Simulation summary

| Crystal | Space group | System | Method | Result |
|---|---|---|---|---|
| Au3Ge | Pm-3m | - | PET-OMAD-S (machine-learned potential) | lowest optical phonon at the zone centre (negative if imaginary) 29.76 cm⁻¹ |
| ZrFe4Au | F-43m | biaxially strained by -1% in the (001) plane | EAM (force field) | lowest optical phonon at the zone centre (negative if imaginary) 131.6 cm⁻¹ |
| yttrium disilicide (YSi2) | P6/mmm | - | DFT (LDA) | lowest optical phonon at the zone centre (negative if imaginary) 136.4 cm⁻¹ |
| CuInSn | R-3m | - | DFT-PBEsol | lowest optical phonon at the zone centre (negative if imaginary) 57.12 cm⁻¹; resistivity from phonons at 300 K (in the basal plane) 8.283 μΩ cm; resistivity from phonons at 300 K (along c) 7.767 μΩ cm; electron-phonon coupling constant λ 0.396; electrons' mean free path at 300 K 13.53 nm |
| La2Ag3Si | Pmm2 | - | SevenNet-l3i5 (machine-learned potential) | lowest optical phonon at the zone centre (negative if imaginary) 43.07 cm⁻¹ |
| La2Pt4ZnAg3 | C222 | +2% biaxial strain in the (100) plane | SevenNet-l3i5 (machine-learned potential) | lowest optical phonon at the zone centre (negative if imaginary) 29.76 cm⁻¹ |
| LaScF6 | Fm-3m | - | DFT-PBEsol | lowest optical phonon at the zone centre (negative if imaginary) 27.63 cm⁻¹; mean electronic relative permittivity 2.118; long-wavelength refractive index (mean over directions) 1.455; birefringence (extraordinary less ordinary index) 0.000 |
| SrIr5 | P6/mmm | - | HSE12 | lowest optical phonon at the zone centre (negative if imaginary) -102.8 cm⁻¹ |
| wurtzite CdO | P63mc | +2% uniaxial strain along [1-100], other dimensions held | DFT-r2SCAN | lowest optical phonon at the zone centre (negative if imaginary) 60.57 cm⁻¹ |
| CaZn2Al2 | P4/mmm | - | MACE-MPA-0 (machine-learned potential) | lowest optical phonon at the zone centre (negative if imaginary) 106.8 cm⁻¹ |
| Pt2CuAl | I4/mmm | - | PET-MAD-S 1.6 (machine-learned potential) | lowest optical phonon at the zone centre (negative if imaginary) 84.33 cm⁻¹ |
| SiGe4C | P3m1 | uniaxial strain ∥ [1-100]: +1.5% | DFT-PBEsol | lowest optical phonon at the zone centre (negative if imaginary) 62.36 cm⁻¹ |
| Ge6S3Se2Te | C2/m | - | DFT-PBEsol | lowest optical phonon at the zone centre (negative if imaginary) -68.89 cm⁻¹ |
| PbS | P21/m | at 1.5 GPa | DFT-PBEsol | lowest optical phonon at the zone centre (negative if imaginary) 37.45 cm⁻¹ |
| CsKSb2SSe3 | P1 | biaxially strained by -0.75% in the (001) plane | DFT-r2SCAN | lowest optical phonon at the zone centre (negative if imaginary) 25.99 cm⁻¹; mean electronic relative permittivity 5.150; long-wavelength refractive index (mean over directions) 2.269 |
| Y2Sc2AlN5 | R3m | uniaxial strain ∥ [1-100]: -1% | DFT-r2SCAN | lowest optical phonon at the zone centre (negative if imaginary) 103.2 cm⁻¹ |
| CsZn4BiAs2 | P4/mmm | pressure: 1 GPa | DFT-r2SCAN | lowest optical phonon at the zone centre (negative if imaginary) -43.26 cm⁻¹ |
| SrCd2O3 | P-3m1 | - | DFT-r2SCAN | lowest optical phonon at the zone centre (negative if imaginary) 89.91 cm⁻¹; mean lattice thermal conductivity at 300 K 5.570 W/(m K); lattice thermal conductivity across the c axis at 300 K 5.598 W/(m K); lattice thermal conductivity along the c axis at 300 K 5.513 W/(m K); mean lattice thermal conductivity at 300 K with a single isotope of each element 5.618 W/(m K) |
| Bi2VSbO8 | I-4 | pressure: 20 GPa | DFT-PBEsol | lowest optical phonon at the zone centre (negative if imaginary) 28.50 cm⁻¹; mean electronic relative permittivity 7.260; long-wavelength refractive index (mean over directions) 2.694; birefringence (extraordinary less ordinary index) -0.111 |
| Sr3GeO5 | P-43m | pressure: 10 GPa | DFT-PBEsol | lowest optical phonon at the zone centre (negative if imaginary) 55.35 cm⁻¹ |
| AuAgSn4 | P2/m | - | DFT-HSE06 | lowest optical phonon at the zone centre (negative if imaginary) 20.60 cm⁻¹ |
| TiAgZn | P-6m2 | constrained to the HfAgZn lattice | DFT-r2SCAN | lowest optical phonon at the zone centre (negative if imaginary) 66.01 cm⁻¹ |
| CaNiF6 | R-3 | ε = +4.5% along [1-100], all other strain components zero | DFT-r2SCAN | lowest optical phonon at the zone centre (negative if imaginary) 106.8 cm⁻¹; mean electronic relative permittivity 2.622; long-wavelength refractive index (mean over directions) 1.619 |
| Sc2AgIn | P4/mmm | pressure: 1 GPa | DFT-r2SCAN | lowest optical phonon at the zone centre (negative if imaginary) 92.82 cm⁻¹ |
| Cd4SnSe5 | I4/mmm | uniaxial strain ∥ [110]: +2% | DFT-PBEsol | lowest optical phonon at the zone centre (negative if imaginary) 28.12 cm⁻¹ |
| CaLa2AlO | P4/mmm | - | DFT-PBEsol | lowest optical phonon at the zone centre (negative if imaginary) 78.90 cm⁻¹; resistivity from phonons at 300 K (in the basal plane) 28.93 μΩ cm; resistivity from phonons at 300 K (along c) 38.48 μΩ cm; electron-phonon coupling constant λ 0.256; electrons' mean free path at 300 K 8.043 nm |
| Ti3NbAl2 | P-3m1 | - | DFT-HSE06 | lowest optical phonon at the zone centre (negative if imaginary) 74.86 cm⁻¹ |
| MgLaAg2Cu2 | P-3m1 | - | DFT-PBEsol | lowest optical phonon at the zone centre (negative if imaginary) 61.82 cm⁻¹ |
| Sn2SSe2Te | P3m1 | - | rVV10 | lowest optical phonon at the zone centre (negative if imaginary) 23.49 cm⁻¹ |
| Ag2SiS3 | Cmc2_1 | - | DFT-PBEsol | lowest optical phonon at the zone centre (negative if imaginary) 30.62 cm⁻¹; mean electronic relative permittivity 7.496; long-wavelength refractive index (mean over directions) 2.738 |
| MgGa2SeS2Te | P1 | - | DFT-r2SCAN | lowest optical phonon at the zone centre (negative if imaginary) 75.83 cm⁻¹; mean electronic relative permittivity 5.791; long-wavelength refractive index (mean over directions) 2.406 |
| Ga2TeSe | P4mm | - | DFT-PBEsol | lowest optical phonon at the zone centre (negative if imaginary) 45.68 cm⁻¹; resistivity from phonons at 300 K (in the basal plane) 22.80 μΩ cm; resistivity from phonons at 300 K (along c) 59.09 μΩ cm; electron-phonon coupling constant λ 0.970; electrons' mean free path at 300 K 4.543 nm |